{"formula": "Pb3MgS4", "sg": "I-43m", "xc": "r2SCAN", "D_calc [g/cm^3]": 6.55, "ΔE vs. competing phases [meV atom⁻¹]": 56, "E_coh per atom [eV per atom]": 3.61}
{"formula": "trigonal Sc₃BiSb₂", "sg": "P3̄m1, #164", "case": "spin-orbit: if heavy", "xc": "the bands' velocities (r2SCAN, with PBEsol's spin-orbit correction)", "ħω_p (r²SCAN) [eV]": 2.49}
{"formula": "tetragonal La₃Ga₂AlCr₂O₁₂", "sg": "I4₁/acd, #142", "case": "temperature: 300", "xc": "Boltzmann equation in r2SCAN", "remark": "without scattering by spins", "average lattice thermal conductivity at 300 K from the Boltzmann transport equation with r2SCAN [W/(m K)]": 8.76, "lattice thermal conductivity along the least conductive direction at 300 K (r2SCAN) [W/(m K)]": 8.50, "lattice thermal conductivity anisotropy ratio κ_max/κ_min at 300 K (BTE, r2SCAN)": 1.10}
{"formula": "triclinic K₃Na₂AlGe₂S₈", "sg": "P1, #1", "xc": "Boltzmann equation in r2SCAN", "mean relative spectral width of the phonon modes at 300 K from Boltzmann transport theory at the r²SCAN level [%]": 15.69}